Compound	System	Method	Remark	Result
SiO2(101) (α-cristobalite, 4.9 single silanols/nm²)	band of the O-H stretch of OH bonded to Si (2 modes per cell) at the reacting site before the step O-H* + SiMe2(NMe2)2 → O-SiMe2(NMe2)* + HNMe2, 1.6 nm² per periodic cell	GGA-PBEsol	not checked against measurements; rough, from few k-points	infrared intensity (per cell, summed over both in-plane directions) 790 km/mol
bare Si(100), with buckled dimers (p(2×2))	band of the N-C stretch of CH3 bonded to N (mixed with the rock of CH3 bonded to C; the lower in wavenumber of 2 such; 2 modes per cell) at the reacting site after the step Hf(NEtMe)4 → Hf(NEtMe)3* + NEtMe*, 1.2 nm² cell	rev-vdW-DF2	not checked against measurements; the product may have lower forms	infrared intensity (per cell, field normal to the surface) 6.7 km/mol
β-Si3N4(0001) with 6.0 NH2 and 6.0 NH per nm²	band of the rock of CH3 bonded to C (the lower in wavenumber of 2 such; 2 modes per cell) at the reacting site after the step N-H* + Hf(MeCp)2Me(OMe) → N-Hf(MeCp)2(OMe)* + CH4, 1.5 nm² cell	GGA-PBEsol	not checked against measurements; the product may have lower forms	infrared intensity (per cell, field normal to the surface) 0.4 km/mol
amorphous HfO2 with 6.7 OH per nm²	band of the O-H stretch of OH bonded to Hf (one mode per cell), 1.2 nm² cell	r2SCAN+rVV10	not checked against measurements; one small patch, and a learned potential made the glass	infrared intensity (per cell, field normal to the surface) 5.1 km/mol
Ge(100)-(2×1) with coadsorbed OH and H (one pair per dimer, all OH along one edge of the dimer row)	band of the antisymmetric C-H stretch of CH3 bonded to C (6 modes per cell) at the reacting site after the step O-H* + Hf(NEtMe)4 → O-Hf(NEtMe)3* + HNEtMe, 1.3 nm² per periodic cell	rev-vdW-DF2	not checked against measurements; the product may have lower forms	infrared intensity (per cell, field normal to the surface) 38 km/mol
(10-10) face of AlN whose topmost Al atoms each carry one NH2 and whose topmost N atoms each carry one H	band of the symmetric N-C stretch of CH3 bonded to N (mixed with the rock of CH3 bonded to N; 3 modes per cell) at the reacting site after the step N-H* + Hf(NMe2)4 → N-Hf(NMe2)3* + HNMe2, 0.9 nm² per periodic cell	rev-vdW-DF2	not checked against measurements; the product may have lower forms	infrared intensity (per cell, field normal to the surface) 70 km/mol